[r2SCAN] tungsten titanium silicide (WTiSi₂) (space group Imm2): lattice constant a = 3.117 Å, lattice constant b = 7.828 Å, lattice constant c = 4.792 Å, density = 8.177 g/cm³, mean distance to the nearest neighbour = 2.567 Å
[PBEsol] Al₄P₃Sb (space group Amm2): lattice constant a = 3.982 Å, lattice constant b = 7.980 Å, lattice constant c = 11.27 Å, density = 2.991 g/cm³, mean distance to the nearest neighbour = 2.404 Å, shortest distance from Sb to its first shell of neighbours = 2.556 Å